Ba2 Cu1 Ga1 (space group R3m) was studied in rev-vdW-DF2, where its exfoliation energy equals 24.8 meV/Å².